Simulation summary

compound, symmetry, theory, remark, energy of mixing from SrZrO3 and BaZrO3 in the Imma structure [meV/atom]
BaSrZr2O6, Imm2, PBE, doubtful: it includes the strain energy of another functional's geometry, 8.978